DFT results

PET-OMat-S (machine-learned potential) run on CoRuScZr in P4mm, #99 finished: shear modulus (Hill average) = 65.01 GPa, Young's modulus (Hill average) = 168.7 GPa, elastic constant C11 = 264.1 GPa, elastic constant C12 = 85.70 GPa, elastic constant C13 = 75.38 GPa, elastic constant C33 = 248.7 GPa
PET-OMAD-S (machine-learned potential) run on CaGe₂In₂ in P-3m1, #164 finished: shear modulus (Hill average) = 27.72 GPa, Young's modulus (Hill average) = 69.99 GPa, elastic constant C11 = 96.63 GPa, elastic constant C12 = 40.52 GPa, elastic constant C13 = 24.57 GPa, elastic constant C33 = 76.22 GPa
DFT-HSE06 run on Mg₂Ti in P6/mmm, #191 finished: shear modulus (Hill average) = 41.95 GPa, Young's modulus (Hill average) = 103.1 GPa, elastic constant C11 = 124.4 GPa, elastic constant C12 = 33.51 GPa, elastic constant C13 = 31.73 GPa, elastic constant C33 = 126.3 GPa
rigid-ion Morse (force field) run on BaO₅Sr₄ in C2/m, #12 finished: shear modulus (Hill average) = 38.19 GPa, Young's modulus (Hill average) = 97.12 GPa, Poisson's ratio (Hill average) = 0.271, longitudinal speed of sound in a polycrystal = 4.786 km/s, transverse speed of sound in a polycrystal = 2.681 km/s, elastic Debye temperature = 340.6 K
PET-OMat-S (machine-learned potential) run on Be₂LiNaP₂ in P-3m1, #164 finished: shear modulus (Hill average) = 40.97 GPa, Young's modulus (Hill average) = 98.43 GPa, elastic constant C11 = 189.1 GPa, elastic constant C12 = 47.50 GPa, elastic constant C13 = 9.40 GPa, elastic constant C33 = 64.38 GPa
DFT-PBEsol run on La2TiInO6 in R-3 finished: shear modulus (Hill average) = 49.84 GPa, Young's modulus (Hill average) = 135.3 GPa, elastic constant C11 = 264.9 GPa, elastic constant C12 = 155.9 GPa, elastic constant C13 = 97.36 GPa, elastic constant C33 = 219.4 GPa
PET-OMAD-S (machine-learned potential) run on Bi₂CdK₄ in R-3m, #166 finished: shear modulus (Hill average) = 5.17 GPa, Young's modulus (Hill average) = 13.39 GPa, elastic constant C11 = 19.87 GPa, elastic constant C12 = 5.98 GPa, elastic constant C13 = 5.54 GPa, elastic constant C33 = 23.78 GPa
PET-OMat-S (machine-learned potential) run on NbTa₂ in P4/nmm, #129 finished: shear modulus (Hill average) = 16.07 GPa, Young's modulus (Hill average) = 46.82 GPa, elastic constant C11 = 226.1 GPa, elastic constant C12 = 158.3 GPa, elastic constant C13 = 157.8 GPa, elastic constant C33 = 227.0 GPa
PET-OMat-S (machine-learned potential) run on Pt4Al3Ga in Im-3m finished: shear modulus (Hill average) = 22.97 GPa, Young's modulus (Hill average) = 66.06 GPa, highest zone-centre vibration of the computed cell = 262.8 cm⁻¹, Poisson's ratio (Hill average) = 0.438
PET-OMat-S+D3(BJ) (machine-learned potential) run on Al₃As₅Ga₂ in R3m, #160 finished: shear modulus (Hill average) = 39.94 GPa, Young's modulus (Hill average) = 100.8 GPa, elastic constant C11 = 131.4 GPa, elastic constant C12 = 44.35 GPa, elastic constant C13 = 35.71 GPa, elastic constant C33 = 140.1 GPa
DFT-PBEsol run on RbCdSbCl6 in P312 finished: shear modulus (Hill average) = 5.03 GPa, Young's modulus (Hill average) = 13.49 GPa, elastic constant C11 = 27.91 GPa, elastic constant C12 = 16.99 GPa, elastic constant C13 = 10.27 GPa, elastic constant C33 = 12.63 GPa
MACE-MPA-0 (machine-learned potential) run on InLaSrZn in F-43m, #216 finished: shear modulus (Hill average) = 21.17 GPa, Young's modulus (Hill average) = 53.29 GPa, elastic constant C11 = 56.16 GPa, elastic constant C12 = 27.08 GPa, elastic constant C44 = 27.24 GPa, Poisson's ratio (Hill average) = 0.259
Stillinger-Weber (force field) run on Cd₄S₂SeTe in I-42m, #121 finished: shear modulus (Hill average) = 31.54 GPa, Young's modulus (Hill average) = 79.21 GPa, elastic constant C11 = 88.47 GPa, elastic constant C12 = 36.31 GPa, elastic constant C13 = 37.08 GPa, elastic constant C33 = 88.18 GPa
PET-OMAD-S (machine-learned potential) run on La₂N₃Zr in P-3m1, #164 finished: shear modulus (Hill average) = 74.81 GPa, Young's modulus (Hill average) = 192.3 GPa, elastic constant C11 = 231.4 GPa, elastic constant C12 = 100.2 GPa, elastic constant C13 = 97.23 GPa, elastic constant C33 = 297.8 GPa
MACE-MPA-0 (machine-learned potential) run on Co₂Cu₃Pt in P-6m2, #187 finished: shear modulus (Hill average) = 57.61 GPa, Young's modulus (Hill average) = 154.6 GPa, elastic constant C11 = 281.4 GPa, elastic constant C12 = 163.6 GPa, elastic constant C13 = 84.18 GPa, elastic constant C33 = 258.5 GPa
MACE-MPA-0 (machine-learned potential) run on NPPt in P2₁3, #198 finished: shear modulus (Hill average) = 40.85 GPa, Young's modulus (Hill average) = 111.2 GPa, highest zone-centre vibration of the computed cell = 469.0 cm⁻¹, energy of mixing from PtN2 and PtP2 in the Pa-3 structure = 69.42 meV/atom, Poisson's ratio (Hill average) = 0.361, longitudinal speed of sound in a polycrystal = 4.257 km/s
SevenNet-0 (machine-learned potential) run on MgY2ScN in P4/mmm finished: shear modulus (Hill average) = 31.61 GPa, Young's modulus (Hill average) = 85.45 GPa, elastic constant C11 = 143.8 GPa, elastic constant C12 = 53.75 GPa, elastic constant C13 = 72.57 GPa, elastic constant C33 = 194.6 GPa
PET-OMat-S (machine-learned potential) run on Cd₄S₇Zn₃ in R3m, #160 finished: shear modulus (Hill average) = 22.36 GPa, Young's modulus (Hill average) = 59.43 GPa, elastic constant C11 = 90.05 GPa, elastic constant C12 = 40.35 GPa, elastic constant C13 = 37.98 GPa, elastic constant C33 = 109.4 GPa
PET-OMAD-S (machine-learned potential) run on AsSiTa in P4/nmm, #129 finished: shear modulus (Hill average) = 94.72 GPa, Young's modulus (Hill average) = 237.9 GPa, elastic constant C11 = 242.2 GPa, elastic constant C12 = 125.4 GPa, elastic constant C13 = 104.5 GPa, elastic constant C33 = 311.1 GPa
DFT-HSE06 run on GaO₄Sr₂ in I4/mmm, #139 finished: shear modulus (Hill average) = 29.60 GPa, Young's modulus (Hill average) = 81.83 GPa, elastic constant C11 = 180.1 GPa, elastic constant C12 = 71.28 GPa, elastic constant C13 = 80.23 GPa, elastic constant C33 = 227.4 GPa
DFT-PBEsol run on CsKPdSi2 in P-6m2 finished: shear modulus (Hill average) = 8.66 GPa, Young's modulus (Hill average) = 22.74 GPa, Poisson's ratio (Hill average) = 0.313
PET-OMAD-S (machine-learned potential) run on HfRuAl2 in F-43m finished: shear modulus (Hill average) = 29.66 GPa, Young's modulus (Hill average) = 83.53 GPa, elastic constant C11 = 158.1 GPa, elastic constant C12 = 148.7 GPa, elastic constant C44 = 77.72 GPa, Poisson's ratio (Hill average) = 0.408
PET-OMat-S (machine-learned potential) run on Ti3Co2Cu in P-3m1 finished: shear modulus (Hill average) = 39.06 GPa, Young's modulus (Hill average) = 107.8 GPa, elastic constant C11 = 210.6 GPa, elastic constant C12 = 133.7 GPa, elastic constant C13 = 111.8 GPa, elastic constant C33 = 216.3 GPa
PET-OMAD-S (machine-learned potential) run on Cd₂MgS₂Se₂Zn in Pm, #6 finished: shear modulus (Hill average) = 17.98 GPa, Young's modulus (Hill average) = 48.76 GPa, highest zone-centre vibration of the computed cell = 329.4 cm⁻¹, Poisson's ratio (Hill average) = 0.356, longitudinal speed of sound in a polycrystal = 4.195 km/s, transverse speed of sound in a polycrystal = 1.984 km/s
MACE-MPA-0+D3(BJ) (machine-learned potential) run on HHfIO in R-3m, #166 finished: shear modulus (Hill average) = 26.78 GPa, Young's modulus (Hill average) = 68.03 GPa, elastic constant C11 = 185.2 GPa, elastic constant C12 = 84.43 GPa, elastic constant C13 = 4.49 GPa, elastic constant C33 = 39.76 GPa
MACE-MPA-0 (machine-learned potential) run on CuHf₃Mg₂ in P4/mmm, #123 finished: shear modulus (Hill average) = 35.52 GPa, Young's modulus (Hill average) = 92.10 GPa, elastic constant C11 = 124.3 GPa, elastic constant C12 = 43.12 GPa, elastic constant C13 = 65.33 GPa, elastic constant C33 = 85.62 GPa
MACE-MPA-0 (machine-learned potential) run on CuGa₃Sr in I4mm, #107 finished: shear modulus (Hill average) = 30.10 GPa, Young's modulus (Hill average) = 75.37 GPa, elastic constant C11 = 84.65 GPa, elastic constant C12 = 19.03 GPa, elastic constant C13 = 40.56 GPa, elastic constant C33 = 93.07 GPa
SevenNet-0 (machine-learned potential) run on C₄Cr₂SiTi in P3m1, #156 (remark: doubtful: it relaxed to a cell whose proportions differ from the given one's by over 8%) finished: shear modulus (Hill average) = 31.48 GPa, Young's modulus (Hill average) = 90.26 GPa, elastic constant C11 = 274.9 GPa, elastic constant C12 = 170.8 GPa, elastic constant C13 = 220.0 GPa, elastic constant C33 = 293.7 GPa
PET-MAD-S 1.6 (machine-learned potential) run on Al₃As₇B₂Ga₂ in R3m, #160 finished: shear modulus (Hill average) = 50.89 GPa, Young's modulus (Hill average) = 125.6 GPa, elastic constant C11 = 144.1 GPa, elastic constant C12 = 44.45 GPa, elastic constant C13 = 36.88 GPa, elastic constant C33 = 187.2 GPa
PET-OMAD-S (machine-learned potential) run on CdHg2S3 in I-4m2 finished: shear modulus (Hill average) = 15.06 GPa, Young's modulus (Hill average) = 41.65 GPa, elastic constant C11 = 85.11 GPa, elastic constant C12 = 38.84 GPa, elastic constant C13 = 54.13 GPa, elastic constant C33 = 68.58 GPa
SOGGA run on As₄Ba₃Mg₂ in C2/m, #12 finished: shear modulus (Hill average) = 27.59 GPa, Young's modulus (Hill average) = 68.48 GPa, Poisson's ratio (Hill average) = 0.241, longitudinal speed of sound in a polycrystal = 4.045 km/s, transverse speed of sound in a polycrystal = 2.363 km/s, elastic Debye temperature = 255.8 K
DFT-PBEsol run on As₂CsNa₃Rb₂ in R-3m, #166 finished: shear modulus (Hill average) = 5.98 GPa, Young's modulus (Hill average) = 15.47 GPa, elastic constant C11 = 19.14 GPa, elastic constant C12 = 6.92 GPa, elastic constant C13 = 8.27 GPa, elastic constant C33 = 30.28 GPa